First-principles data

intermetallic Ca$_3$Sc$_2$Os (space group P4/mmm, #123)
functional: HSE06
calculated band gap: 0.00 eV

W2NbMo5 (space group C2/m)
functional: r2SCAN
⟨d⟩ from the W site to its 14 NNs: 2.929 Å

intermetallic Pt$_4$Zn$_6$LiAu (space group I4/mmm, #139)
functional: HSE12s
calculated band gap: 0.00 eV

NbV$_2$Si$_6$ (niobium vanadium silicide) (space group C222, #21)
functional: r2SCAN
remark: without LO-TO splitting
highest phonon wavenumber at q = 0 (without LO–TO splitting): 436 cm-1

intermetallic FeIr$_3$ (space group P4/mmm, #123), (001) biaxial strain, ε = +2.25%
functional: PBEsol+SOC
calculated band gap: 0.00 eV

intermetallic TiRu (space group Pnma, #62)
functional: SOGGA11
calculated band gap: 0.00 eV
measured: TiRu (B2, Pm-3m): band gap 0 eV (a metal, no gap)

Sc$_2$WN$_4$ (scandium tungsten nitride) (space group Fddd, #70)
functional: vdW-DF2
formation energy per atom: -1.53 eV/atom

SrCa$_5$Se$_6$ (strontium calcium selenide) (space group C2/m, #12)
functional: r2SCAN
average volume per atom: 26.9 Å³ per atom

Ag$_3$NbSe$_3$Te (space group R3m, #160)
functional: r2SCAN
harmonic mean of the directional hole effective masses: 0.596 m_0

Cl$_2$SSr$_2$ (space group P$\bar{3}$m1, #164), at the lattice parameters of Ca$_2$SCl$_2$
functional: PET-OMat-S+D3(BJ) (machine-learned potential)
lowest zone-center optical phonon frequency (negative if imaginary): 87.49 cm-1

CaLuS$_2$ (calcium lutetium sulfide) (space group P4/mmm, #123)
functional: PBEsol
formation energy per atom: -2.07 eV/atom

Mo2GeN (space group P63/mmc)
functional: PBEsol+DMFT
calculated band gap: 0.00 eV